Calculated properties

Within DFT-r2SCAN, In3PAsSb (space group Pm) (-3.6% uniaxial strain along [100], other dimensions held) is found to have a median optical transition energy of 3.739 eV, a total energy per atom referenced to zero strain of 11.61 meV/atom and a uniaxial tensile stress (negative in compression) of -3.570 GPa. Within DFT-r2SCAN, Al5 Ir6 Li1 (space group Cmmm, orthorhombic) (+0.5% strain applied along the [001] axis) is found to have a longest Li–neighbour distance in the first coordination sphere of 2.587 Å and an average Poisson strain of -0.127 %. Mg1 S2 Sn1 (space group P4/nmm, tetragonal) was studied in N12-SX, where its theoretical lowest direct bandgap equals 1.421 eV and its median optical transition energy equals 4.432 eV. Ir1 Li1 Sn1 Ti1 (space group F-43m, cubic) was studied in optPBE-vdW, where its heat of formation equals -0.67 eV per atom. Co1 Hf2 (space group I4/mcm, tetragonal) (constrained to the Ta2Co lattice) was studied in DFT (LDA), where its mean density of states in a window of roughly ±0.2 eV centred on EF equals 1.201 states/eV per atom. Hf1 La1 O6 Sb1 (space group P312, trigonal) ((11-20) biaxial strain, ε = +1%) was studied in LAK, where its median optical transition energy equals 9.487 eV, its total energy per atom referenced to zero strain equals 1.545 meV/atom and its average in-plane stress (tensile positive) equals 1.976 GPa. Within DFT-r2SCAN, Co1 Cu6 (space group R-3, rhombohedral) is found to have a heat of formation of 0.07 eV per atom. Within rev-vdW-DF2, Ca1 Na1 Sn1 Tl1 (space group F-43m, cubic) is found to have a theoretical lowest direct bandgap of 0.374 eV. Within DFT-PBEsol, P3 Ti7 (space group P63mc, hexagonal) is found to have a mean density of states in a window of roughly ±0.4 eV centred on EF of 0.951 states/eV per atom. Within DFT-r2SCAN, Co2Ag2Cu (space group R3m) is found to have a V/N of 13.9 Å^3/atom. Ca1 Ge1 Hg1 (space group P63/mmc, hexagonal) was studied in PET-MAD-S 1.6 (machine-learned potential), where its V/N equals 24.4 Å^3/atom. Within DFT (LDA), AgAuGa2Te8 (space group P-1) is found to have a mean density of states in a window of roughly ±0.4 eV centred on EF of 0.461 states/eV per atom.